First-principles data

crystal; space group; functional; cell volume per atom [Å3/atom]
Ga2AlPdNi4; #123; r2SCAN; 12.0
CsRbNa4AsP; C2; PBEsol; 31.1